Simulation summary

Formula  Case  Functional  Remark  Result
amorphous SiO2 with 4.1 OH per nm²  reaction O-H* + O-SiH2Me* → (O)2SiHMe* + H2 (later ligand exchange; following O-H* + SiH3Me → O-SiH2Me* + H2; the grafted Si is bonded to one O of the surface), 1.45 nm² cell  HSE06-D3(BJ)//r²SCAN+rVV10  r2SCAN+rVV10 missed its lab check on barriers; one patch of a glass that a learned potential made  activation energy barrier (E_a) 1.43 eV; energy barrier of the reverse surface reaction, from adsorbed products 2.08 eV
H-covered Ge(100)-(2×1) at 1 ML (one H per dimer atom)  reaction Ge-H* + Zr(NMe2)4 → Ge-NMe2* + ZrH(NMe2)3 (ligand's swap with surface hydrogen), surface supercell of 1.28 nm²  HSE06-D3(BJ)//r²SCAN+rVV10  not checked against measurements  activation energy from the adsorbed state 0.73 eV; transition-state energy relative to the separated reactants -0.13 eV; energy barrier of the reverse surface reaction, from adsorbed products 0.39 eV; overall reaction barrier, maximum energy rise from any state to a subsequent state, including product desorption 1.62 eV
β-Si₃N₄(0001) surface with 6.0 NH₂/nm² and 6.0 NH/nm²  reaction Al-N-H* + TaCl5 → Al-N-TaCl4* + HCl (next cycle's ligand exchange; following N-H* + AlMe3 → N-AlMe2* + CH4 and then N-AlMe2* + NH3 → N-AlMe(NH2)* + CH4 and then N-AlMe(NH2)* + NH3 → N-Al(NH2)2* + CH4; the grafted Al is bonded to one N and two NH2 of the surface), simulation cell of area 1.50 nm²  RPBE//r²SCAN+rVV10  r2SCAN+rVV10 missed its lab check on barriers; a higher saddle may lie on the way; other bonds change too  activation barrier (largest energy increase from a minimum to a saddle) 1.31 eV; effective barrier with desorption included (largest climb from any state to a later one along the reaction path) 1.31 eV